Task: estimate the rev-vdW-DF2 result for the reaction Al(CH3CH(CH2)CH3)2* + ScI3* → Al(CH3CH(CH2)CH3)2I* + ScI2* on Al/Sc-terminated Al3Sc(111) (remark: close to its periodic image, so may depend on the cell's size).
Answer: scandium-iodine distance in the activated complex (bond being broken) 6.18 Å, Al–I distance in the transition state, forming bond 3.05 Å, ν_imag of the transition state (magnitude, slab frozen) 85 cm^-1 and zero-point vibrational energy correction to the forward reaction barrier -0.01 eV